Within r2SCAN meta-GGA, Np$_{3}$O$_{12}$PuRb$_{4}$ (Fmmm) is found to have a m$_{h}$* (∥ b) of 14 mₑ and a hole effective mass along c of 14 mₑ. Within r2SCAN+rVV10, Cl$_{6}$OS$_{8}$Ti$_{4}$ (C2/c) is found to have a hole effective mass m$_{h}$* at 15° from the (100) normal of 3.5 mₑ and a hole effective mass at 15 degrees from the crystallographic c direction of 18 mₑ.